First-principles data

According to r2SCAN+rVV10 with HSE06 band edges, Ta on Th's site in ThCl4 in I41/amd (in the growth that favours it most) has a ΔE$_{f}$(q = +1) with the Fermi energy at the VBM of -0.99 eV, a ΔE$_{f}$(q = 0) with the Fermi energy at the VBM of 1.67 eV and a ΔE$_{f}$(q = -1) with the Fermi energy at the VBM of 5.30 eV.

At the DFT-r2SCAN level, the C$_{\mathrm{As}}$–Se$_{\mathrm{As}}$ complex in As1 Ga1 shows a pair binding energy for C$_{\mathrm{As}}^{1-}$ + Se$_{\mathrm{As}}^{1+}$ ⇌ (C$_{\mathrm{As}}$–Se$_{\mathrm{As}}$)$^{0}$ (positive = bound) of 0.31 eV.

At the r2SCAN with HSE06 band edges level, the point defect Si$_{\mathrm{Al}}$ in mullite-type Bi$_{2}$Al$_{4}$O$_{9}$ (Wyck. 4h, x/a = 0.15, y/b = 0.66, z/c = 0.5, allowed chemical potentials that minimize the defect's E$_{f}$) (remark: further charges may be stable) shows a ΔE$_{f}$(q = +1) with the Fermi energy at the VBM of -2.27 eV, a ΔE$_{f}$(q = 0) with the Fermi energy at the VBM of 1.21 eV and a ΔE$_{f}$(q = -1) with the Fermi energy at the VBM of 5.63 eV.

According to DFT-r2SCAN, a substitutionally disordered alloy of Cr$_{2}$Ga$_{0.25}$Al$_{0.75}$C in P6$_{3}$/mmc, hexagonal has a formation energy per atom of -0.1 eV per atom.

At the DFT-r2SCAN level, a (0 0 1)-oriented surface of thoreaulite (SnTa$_{2}$O$_{6}$) (O termination above O and O) shows a change in distance of the outermost O atoms from the slab midplane on relaxation of -0.14 Å.

According to DFT-r2SCAN, cubic WO$_{3}$ has a computed direct band gap with SOC of 1.77 eV. As measured, WO3 (P21/c) has a smallest direct gap of 3.5 eV (direct optical gap, photoelectrochemical).

According to r2SCAN with HSE06 band edges, the point defect Li$_{\mathrm{i}}$ in alpha-CaH$_{2}$ has a (1+/0) charge transition level above the VBM of 3.97 eV and a (1+/0) charge transition level below the CBM of 0.08 eV.

At the r2SCAN with HSE06 band edges level, the point defect Mg$_{\mathrm{Na}}$ in Lu1 Mo1 Na2 O8 P1 in Ibca, orthorhombic (remark: further charges may be stable) shows a ZPL energy for hole capture by the 0 charge state of 3.47 eV, a reorganisation energy λ for hole capture by a centre of charge 0 of 1.57 eV, an average phonon energy for hole capture in charge state 0 of 62 meV, a classical energy barrier for hole capture by multiphonon emission at charge 0 of 0.57 eV, a luminescence band maximum for radiative capture of a hole by the defect with charge 0 of 1.89 eV and a FWHM at 300 K of the luminescence from hole capture by a centre of charge 0 of 0.81 eV.

According to DFT-r2SCAN, a substitutionally disordered alloy of Mg$_{x}$Zn$_{1-x}$SiN$_{2}$ (x = 0.125) in Pna2$_{1}$, orthorhombic has a mean nearest-neighbour Mg–N distance of 2.07 Å and a mean nearest-neighbour Zn–N distance of 2.05 Å.

According to r2SCAN with HSE06 band edges, the point defect Si$_{\mathrm{B}}$ in triclinic Mg$_{2}$B$_{2}$O$_{5}$ (2i site at (0.2, 0.68, 0.36)) has a (1+/1−) charge transition level above the VBM of 4.48 eV and a (1+/1−) charge transition level below the CBM of 2.70 eV.

At the DFT-r2SCAN level, the Ta$_{\mathrm{W}}$–Va$_{\mathrm{W}}$ complex in tungstenite (WS$_{2}$) in P6$_{3}$/mmc, hexagonal shows a pair binding energy for Ta$_{\mathrm{W}}^{1-}$ + Va$_{\mathrm{W}}^{0}$ ⇌ (Ta$_{\mathrm{W}}$–Va$_{\mathrm{W}}$)$^{1-}$ (positive = bound) of 0.27 eV and a pair binding energy for Ta$_{\mathrm{W}}^{1-}$ + Va$_{\mathrm{W}}^{1-}$ ⇌ (Ta$_{\mathrm{W}}$–Va$_{\mathrm{W}}$)$^{2-}$ (positive = bound) of -0.15 eV.

According to DFT-r2SCAN, a (0 0 1)-oriented surface of Ag1 As1 F7 in Pnma, orthorhombic (2 F (out of AsF$_{2}$) termination above F, As (out of AsF$_{2}$) and F, from the bulk band edges) has an ionisation energy of 9.9 eV.